First-principles data

Task: estimate the DFT (r2SCAN) result for diffusion of the Sc vacancy in bulk L12 Al3Sc (remark: not checked against measurements).
Answer: migration barrier 3.87 eV

Q: What does PBEsol on r2SCAN geometries give for vacancy-mediated migration of Hf in TiAl3 (I4/mmm, no. 139) (substitutional on the Al site, paired with V_Al) (remark: not checked against measurements; an upper bound; activation energies built on it missed their lab check)?
A: The migration barrier (within the (001) plane) is 1.62 eV, the upper bound on the migration barrier (in all three dimensions) is 2.23 eV and the top of the highest hop in which the guest moves (above the lowest guest-vacancy pair) is 0.74 eV.

Task: estimate the DFT (r2SCAN) result for P migration by the interstitial mechanism in α-Al2O3 (R-3c) (path: the lowest for long-range travel, charge -1) (remark: not checked against measurements).
Answer: migration barrier 1.24 eV

Q: What does DFT (PBEsol) give for Ca hopping between interstitial positions in wurtzite GaN (P63mc, no. 186) (path: the lowest for long-range travel within one plane, charge +2) (remark: not checked against measurements)?
A: The migration barrier is 1.36 eV, the migration volume (positive if pressure raises the barrier) is 1.9 Å³, the slope of the migration barrier with tensile biaxial strain in the (001) plane is 210 meV/%, the slope of the migration barrier with tensile strain under uniaxial stress along [100] (minimum over orientations) is 70 meV/% and the slope of the migration barrier with tensile strain under uniaxial stress along [100] (maximum over orientations) is 71 meV/%.

Task: estimate the DFT (PBEsol) result for Cu hopping between interstitial positions in monoclinic Ga2O3 (path: the lowest for long-range travel along one line, charge +1) (remark: not checked against measurements).
Answer: migration barrier 0.21 eV, migration volume (positive if pressure raises the barrier) -0.3 Å³, slope of the migration barrier with tensile biaxial strain in the (001) plane 8 meV/% and slope of the migration barrier with tensile strain under uniaxial stress along [100] -3 meV/%

Q: What does DFT (PBEsol) give for the Al vacancy on Al/Cu-terminated D513 Cu2Al3(11-20) (ideal cut) (remark: the same calculation in r2SCAN missed its lab check on pure metals' adatoms; this ideal face wouldn't be stable in equilibrium)?
A: The migration barrier (along [001]) is 0.86 eV, the activation energy of diffusion, formation plus migration (along [001], stoichiometric crystal at 300 °C) is 1.71 eV, the migration barrier (across [001]) is 0.90 eV and the activation energy of diffusion, formation plus migration (across [001], stoichiometric crystal at 300 °C) is 1.75 eV.

Q: What does DFT (r2SCAN) give for the aluminum adatom on the aluminum-terminated (112) face of D0_22-type Al3Hf (as-cleaved surface cell kept, top atoms shifted to the lowest minimum found) (remark: this method missed its lab check on pure metals' adatoms; uses lower magnetic states in which it wasn't relaxed)?
A: The migration barrier (along [11-1]) is 0.96 eV, the activation energy of diffusion, formation plus migration (along [11-1], stoichiometric crystal at 300 °C) is 1.50 eV, the migration barrier (across [11-1]) is 0.82 eV and the activation energy of diffusion, formation plus migration (across [11-1], stoichiometric crystal at 300 °C) is 1.36 eV.

Task: estimate the PBEsol on r2SCAN geometries result for vacancy-mediated migration of W in CoSi2 (Fm-3m, no. 225) (substitutional on the Co site, paired with V_Co) (remark: not checked against measurements; an upper bound; a lower path may be missing; activation energies built on it missed their lab check).
Answer: migration barrier (in all three dimensions) 2.44 eV and top of the highest hop in which the guest moves (above the lowest guest-vacancy pair) 1.37 eV

Q: What does DFT (r2SCAN) give for the Al adatom on Al-terminated D513 Ni2Al3(10-10) (bulk-truncated surface, most stable termination) (remark: this method missed its lab check on pure metals' adatoms)?
A: The migration barrier (along [010]) is 0.61 eV, the activation energy of diffusion, formation plus migration (along [010], stoichiometric crystal at 300 °C) is 0.84 eV, the migration barrier counted from the lowest metastable state on its path (along [010]) is 0.57 eV, the migration barrier (across [010]) is 0.66 eV and the activation energy of diffusion, formation plus migration (across [010], stoichiometric crystal at 300 °C) is 0.89 eV.

Q: What does DFT (PBEsol) give for Li migration by the interstitial mechanism in cubic Sc2O3 (Ia-3) (path: the lowest for long-range travel, charge +1) (remark: not checked against measurements)?
A: The migration barrier is 0.51 eV.

Task: estimate the DFT (PBEsol) result for the Hf vacancy on Si-terminated C49 HfSi2(021) (ideal, unreconstructed surface) (remark: the same calculation in r2SCAN missed its lab check on pure metals' adatoms; its lowest form is Si vacancy plus Hf vacancy plus Si adatom; a lower path may exist; a lower form of the defect may exist; another, rearranged cut of this plane is lower; this ideal face wouldn't be stable in equilibrium).
Answer: migration barrier (along [100]) 2.96 eV, activation energy of diffusion, formation plus migration (along [100], stoichiometric crystal at 300 °C) 4.02 eV, migration barrier counted from the lowest metastable state on its path (along [100]) 2.32 eV, saddle-point energy relative to the unreconstructed defect (along [100]) 2.53 eV, migration barrier (across [100]) 3.56 eV and activation energy of diffusion, formation plus migration (across [100], stoichiometric crystal at 300 °C) 4.62 eV

Q: What does DFT (r2SCAN) give for interstitial Zr (Zr_{i}) in Al3Zr (I4/mmm, no. 139) (ZrAl3 prototype, tI16) (remark: this method missed its lab check on diffusion in compounds; its lowest form is Zr on Al's site plus Al interstitial)?
A: The migration barrier (in the basal plane) is 1.93 eV, the activation energy of diffusion, formation plus migration (in the basal plane, stoichiometric crystal at 300 °C) is 5.61 eV and the saddle-point energy relative to the unreconstructed defect (in the basal plane) is 1.90 eV.

Task: estimate the optB86b-vdW on r2SCAN geometries result for Ru migration by the interstitial mechanism in Nb4N3 (I4/mmm) (remark: not checked against measurements).
Answer: migration barrier (in all three dimensions) 3.53 eV and solution energy at the highest saddle (against bulk Ru) 8.62 eV

Q: What does DFT (r2SCAN) give for interstitial Mo (Mo_{i}) in Al5Mo (R-3c, no. 167) (remark: this method missed its lab check on diffusion in compounds; its lowest form is Mo on Al's site plus Al interstitial; a lower path may exist)?
A: The migration barrier (in the basal plane) is 0.95 eV, the activation energy of diffusion, formation plus migration (in the basal plane, stoichiometric crystal at 300 °C) is 7.42 eV, the migration barrier counted from the lowest metastable state on its path (in the basal plane) is 0.72 eV, the saddle-point energy relative to the unreconstructed defect (in the basal plane) is 0.22 eV, the migration barrier (along c) is 1.27 eV and the activation energy of diffusion, formation plus migration (along c, stoichiometric crystal at 300 °C) is 7.75 eV.

Task: estimate the RPBE result for complex of one Pd atom on an Si site and one Si vacancy in PdSi (Pnma, no. 62) (remark: the same calculation in r2SCAN missed its lab check on diffusion in compounds; a lower path may exist).
Answer: migration barrier (along a) 1.02 eV, activation energy of diffusion, formation plus migration (along a, stoichiometric crystal at 300 °C) 3.52 eV, migration barrier counted from the lowest metastable state on its path (along a) 0.95 eV, migration barrier (along c) 0.98 eV, activation energy of diffusion, formation plus migration (along c, stoichiometric crystal at 300 °C) 3.47 eV and migration barrier counted from the lowest metastable state on its path (along c) 0.90 eV

Q: What does DD-r2SCAN give for Si-vacancy-assisted migration of Si-site N in diamond cubic Si (Fd-3m, no. 227) (path: the lowest for long-range travel, charge 0)?
A: The migration barrier is 3.17 eV.